Computed values

NaMn3O6 (C2/m) / DFT (PBEsol) / shear modulus (Hill average) 29.23 GPa / Young's modulus (Hill average) 76.72 GPa / largest spin moment on one atom 2.326 μB / Poisson's ratio (Hill average) 0.313 / longitudinal speed of sound in a polycrystal 5.158 km/s / transverse speed of sound in a polycrystal 2.693 km/s